{"formula": "A15 V3Pd", "case": "As replacing Pd (As_Pd), doped with 12.5% arsenic", "xc": "r²SCAN+SOC", "DOS near EF (about ±0.4 eV) [states/eV per atom]": 1.106}